First-principles data

r2SCAN predicts that CaF2-type PtGa2 has a plasma frequency ω_p of 8.51 eV, a Fermi-surface rms average of v_F of 11.6 ×10⁵ m/s and a product of electrical resistivity ρ and carrier mean free path λ of 8.10 ×10⁻¹⁶ Ω m².

r2SCAN predicts that tetragonal Y2RhIr [P4/mmm] has a plasma frequency ω_p of 3.61 eV, a Fermi-surface rms average of v_F of 5.87 ×10⁵ m/s, a product of electrical resistivity ρ and carrier mean free path λ of 25.5 ×10⁻¹⁶ Ω m², a lowest Drude plasma frequency of 3.52 eV, a maximum plasma frequency of 3.78 eV and a product of bulk resistivity and mean free path (ρ_0λ) along the optimal axis of 22.6 ×10⁻¹⁶ Ω m².

r2SCAN predicts that orthorhombic SrSi [Immm] has a plasma frequency ω_p of 1.55 eV, a Fermi-surface rms average of v_F of 3.08 ×10⁵ m/s, a product of electrical resistivity ρ and carrier mean free path λ of 68.2 ×10⁻¹⁶ Ω m², a lowest Drude plasma frequency of 0.97 eV, a maximum plasma frequency of 2.05 eV and a product of bulk resistivity and mean free path (ρ_0λ) along the optimal axis of 40.4 ×10⁻¹⁶ Ω m².

r2SCAN gives tetragonal ScZrAs [P4/nmm] a plasma frequency ω_p of 3.58 eV, a Fermi-surface rms average of v_F of 3.31 ×10⁵ m/s, a product of electrical resistivity ρ and carrier mean free path λ of 13.6 ×10⁻¹⁶ Ω m², a lowest Drude plasma frequency of 2.13 eV, a maximum plasma frequency of 4.12 eV and a product of bulk resistivity and mean free path (ρ_0λ) along the optimal axis of 10.5 ×10⁻¹⁶ Ω m².

r2SCAN predicts that orthorhombic CaLaGa [Cmcm] has a plasma frequency ω_p of 1.94 eV, a Fermi-surface rms average of v_F of 3.04 ×10⁵ m/s, a product of electrical resistivity ρ and carrier mean free path λ of 44.8 ×10⁻¹⁶ Ω m², a lowest Drude plasma frequency of 1.39 eV, a maximum plasma frequency of 2.37 eV and a product of bulk resistivity and mean free path (ρ_0λ) along the optimal axis of 32.1 ×10⁻¹⁶ Ω m².

r2SCAN predicts that cubic ScNbCr4 [F-43m] has a plasma frequency ω_p of 2.00 eV, a Fermi-surface rms average of v_F of 2.47 ×10⁵ m/s and a product of electrical resistivity ρ and carrier mean free path λ of 32.1 ×10⁻¹⁶ Ω m².

r2SCAN predicts that rhombohedral CrFe4Co10Ge5 [R-3m] has a plasma frequency ω_p of 4.26 eV, a Fermi-surface rms average of v_F of 6.26 ×10⁵ m/s, a product of electrical resistivity ρ and carrier mean free path λ of 18.9 ×10⁻¹⁶ Ω m², a lowest Drude plasma frequency of 3.07 eV, a maximum plasma frequency of 4.75 eV and a product of bulk resistivity and mean free path (ρ_0λ) along the optimal axis of 15.8 ×10⁻¹⁶ Ω m².

r2SCAN gives tetragonal LuZnSn2 [P4/nmm] a plasma frequency ω_p of 5.55 eV, a Fermi-surface rms average of v_F of 8.45 ×10⁵ m/s, a product of electrical resistivity ρ and carrier mean free path λ of 14.3 ×10⁻¹⁶ Ω m², a lowest Drude plasma frequency of 4.39 eV, a maximum plasma frequency of 6.04 eV and a product of bulk resistivity and mean free path (ρ_0λ) along the optimal axis of 12.5 ×10⁻¹⁶ Ω m².